compound; symmetry; theory; result
rhombohedral NiFe3Sn2(PO4)6; R3; r²SCAN+U; "mean Bader basin volume (Ni) 8.9 Å³; mean Bader basin volume (Fe) 8.4 Å³; mean Bader basin volume (Sn) 10.9 Å³; mean Bader basin volume (P) 2.8 Å³; mean Bader basin volume (O) 15.0 Å³"
triclinic NH4Mg(HSO4)(SO4)·2H2O; P-1; r²SCAN+rVV10; "mean Bader basin volume (N) 14.8 Å³; mean Bader basin volume (H) 2.1 Å³; mean Bader basin volume (Mg) 4.6 Å³; mean Bader basin volume (S) 3.5 Å³; mean Bader basin volume (O) 16.0 Å³"
tetragonal LaCuNb2O7Br; P4/mmm; r²SCAN+U; "mean Bader basin volume (La) 17.1 Å³; mean Bader basin volume (Cu) 10.9 Å³; mean Bader basin volume (Nb) 9.3 Å³; mean Bader basin volume (O) 14.1 Å³; mean Bader basin volume (Br) 32.8 Å³"
tetragonal MgCrRh14; P4/mmm; r2SCAN; "mean Bader basin volume (Mg) 4.8 Å³; mean Bader basin volume (Cr) 9.8 Å³; mean Bader basin volume (Rh) 14.7 Å³"
triclinic C9H10Cl2N2; P-1; r²SCAN+rVV10; "mean Bader basin volume (C) 10.1 Å³; mean Bader basin volume (H) 4.5 Å³; mean Bader basin volume (N) 13.4 Å³; mean Bader basin volume (Cl) 33.9 Å³"
tetragonal Ca5InGa2; I4/mcm; r2SCAN; "mean Bader basin volume (Ca) 17.7 Å³; mean Bader basin volume (In) 70.3 Å³; mean Bader basin volume (Ga) 42.2 Å³"
monoclinic SrSnSe2; P21/c; r²SCAN+rVV10; "mean Bader basin volume (Sr) 19.7 Å³; mean Bader basin volume (Sn) 26.7 Å³; mean Bader basin volume (Se) 35.5 Å³"
LaYRu; P21/c; r2SCAN; "mean Bader basin volume (La) 27.7 Å³; mean Bader basin volume (Y) 22.1 Å³; mean Bader basin volume (Ru) 38.2 Å³"
tetragonal Zr2Ge; I4/mmm; r2SCAN; "mean Bader basin volume (Zr) 17.1 Å³; mean Bader basin volume (Ge) 25.8 Å³"
triclinic Rb5Ni2O4; P-1; r2SCAN; "mean Bader basin volume (Rb) 26.9 Å³; mean Bader basin volume (Ni) 20.6 Å³; mean Bader basin volume (O) 18.0 Å³"
FeSb3(PO4)6; R3; r²SCAN+U; "mean Bader basin volume (Fe) 7.2 Å³; mean Bader basin volume (Sb) 8.5 Å³; mean Bader basin volume (P) 2.8 Å³; mean Bader basin volume (O) 15.7 Å³"
tetragonal Cs2PdI6; I4/mmm; r²SCAN+rVV10; "mean Bader basin volume (Cs) 39.2 Å³; mean Bader basin volume (Pd) 18.1 Å³; mean Bader basin volume (I) 44.2 Å³"
hexagonal TbCuPb; P63mc; r2SCAN; "mean Bader basin volume (Tb) 18.3 Å³; mean Bader basin volume (Cu) 18.3 Å³; mean Bader basin volume (Pb) 30.6 Å³"
triclinic C20H24BrNO3; P1; r²SCAN+rVV10; "mean Bader basin volume (C) 9.1 Å³; mean Bader basin volume (H) 6.8 Å³; mean Bader basin volume (O) 15.9 Å³; mean Bader basin volume (N) 16.6 Å³; mean Bader basin volume (Br) 37.1 Å³"
RbGdBeF6; P21/m; r2SCAN; "mean Bader basin volume (Rb) 24.5 Å³; mean Bader basin volume (Gd) 13.6 Å³; mean Bader basin volume (Be) 1.3 Å³; mean Bader basin volume (F) 14.6 Å³"
monoclinic C2H6CoO6; P21/c; r²SCAN+U+rVV10; "mean Bader basin volume (Co) 9.3 Å³; mean Bader basin volume (H) 3.0 Å³; mean Bader basin volume (C) 6.2 Å³; mean Bader basin volume (O) 16.2 Å³"
MgCd2O3; Cmc21; r2SCAN; "mean Bader basin volume (Mg) 5.1 Å³; mean Bader basin volume (Cd) 17.1 Å³; mean Bader basin volume (O) 16.0 Å³"
hexagonal Mg2NiIn; P63/mmc; r2SCAN; "mean Bader basin volume (Mg) 7.3 Å³; mean Bader basin volume (Ni) 30.1 Å³; mean Bader basin volume (In) 28.6 Å³"
tetragonal La2AgAu4Ge3; P-4m2; r2SCAN; "mean Bader basin volume (La) 22.6 Å³; mean Bader basin volume (Ag) 19.0 Å³; mean Bader basin volume (Au) 23.7 Å³; mean Bader basin volume (Ge) 18.2 Å³"
LaCe2Cu2Al7; R-3m; r2SCAN; "mean Bader basin volume (La) 22.4 Å³; mean Bader basin volume (Ce) 22.4 Å³; mean Bader basin volume (Cu) 21.1 Å³; mean Bader basin volume (Al) 17.8 Å³"
tetragonal MoNi5Cu2; I4/mmm; r2SCAN; "mean Bader basin volume (Mo) 12.6 Å³; mean Bader basin volume (Ni) 11.0 Å³; mean Bader basin volume (Cu) 11.2 Å³"
orthorhombic Ca5Ag2Au2; Cmce; r2SCAN; "mean Bader basin volume (Ca) 15.7 Å³; mean Bader basin volume (Ag) 44.0 Å³; mean Bader basin volume (Au) 39.4 Å³"
monoclinic HgAsS2; C2; r²SCAN+rVV10; "mean Bader basin volume (Hg) 23.9 Å³; mean Bader basin volume (As) 21.1 Å³; mean Bader basin volume (S) 26.2 Å³"
orthorhombic Sc5PtAu2; Pbam; r2SCAN; "mean Bader basin volume (Sc) 12.0 Å³; mean Bader basin volume (Pt) 35.9 Å³; mean Bader basin volume (Au) 33.9 Å³"
orthorhombic ordered Au2In0.5Ga0.5Sn; Imma; r2SCAN; "mean Bader basin volume (Au) 25.4 Å³; mean Bader basin volume (In) 18.5 Å³; mean Bader basin volume (Ga) 14.9 Å³; mean Bader basin volume (Sn) 20.6 Å³"
Na2MgPt2O6; C2/m; r2SCAN; "mean Bader basin volume (Na) 8.2 Å³; mean Bader basin volume (Mg) 4.6 Å³; mean Bader basin volume (Pt) 13.0 Å³; mean Bader basin volume (O) 13.9 Å³"
orthorhombic PdPtCu14; Amm2; r2SCAN; "mean Bader basin volume (Pd) 14.8 Å³; mean Bader basin volume (Pt) 17.1 Å³; mean Bader basin volume (Cu) 11.5 Å³"
FeRh5Ir2; I4/mmm; r2SCAN; "mean Bader basin volume (Fe) 10.1 Å³; mean Bader basin volume (Rh) 14.1 Å³; mean Bader basin volume (Ir) 14.7 Å³"
RbSr2F6; Fmmm; r2SCAN; "mean Bader basin volume (Rb) 24.8 Å³; mean Bader basin volume (Sr) 16.5 Å³; mean Bader basin volume (F) 16.3 Å³"
monoclinic NaTlGeCl4; P21/m; r²SCAN+rVV10; "mean Bader basin volume (Na) 10.2 Å³; mean Bader basin volume (Tl) 34.4 Å³; mean Bader basin volume (Ge) 20.1 Å³; mean Bader basin volume (Cl) 32.7 Å³"
triclinic V5Mo2Cr2; P-1; r2SCAN; "mean Bader basin volume (V) 12.0 Å³; mean Bader basin volume (Mo) 17.2 Å³; mean Bader basin volume (Cr) 13.5 Å³"
orthorhombic Cs2LiGaBi2; Ibam; r²SCAN+rVV10; "mean Bader basin volume (Cs) 42.3 Å³; mean Bader basin volume (Li) 4.6 Å³; mean Bader basin volume (Ga) 21.3 Å³; mean Bader basin volume (Bi) 53.3 Å³"